1. C4H6N4O3Se2 [P-1], at 1 GPa: HSE06+D3 maximum distance from O to its first-shell neighbors 1.611 Å, relative volume change -5.925 %
2. C₁₀H₆O₆ [No. 15], at 3 GPa: r2SCAN+D3(BJ) maximum distance from O to its first-shell neighbors 1.366 Å, relative volume change -12.42 %
3. C₄H₁₀N₂O₄ [No. 56], +2% biaxial strain in the (010) plane: r2SCAN+D3(BJ) maximum distance from O to its first-shell neighbors 1.266 Å, perpendicular strain ε⊥ along the (010) normal -1.536 %
4. Pb4Cd2O4BrCl3 [P1], -0.75% biaxial strain in the (010) plane: r2SCAN+rVV10 maximum distance from O to its first-shell neighbors 2.339 Å, perpendicular strain ε⊥ along the (010) normal 0.722 %
5. C₂₀H₁₈F₂N₂O₄ [No. 2]: rVV10 maximum distance from O to its first-shell neighbors 1.269 Å
6. MgZn₅O₆ [No. 21], -1.6% biaxial strain in the (010) plane: r²SCAN maximum distance from O to its first-shell neighbors 1.974 Å, perpendicular strain ε⊥ along the (010) normal 2.441 %
7. BaAs₂O₆ [No. 15], +1.5% uniaxial strain along [001]: HSE06 maximum distance from O to its first-shell neighbors 1.883 Å, mean lateral strain ε_lat -0.509 %
8. InNbP₂O₈ [No. 12], at 3 GPa: HSE06 maximum distance from O to its first-shell neighbors 1.550 Å, relative volume change -10.45 %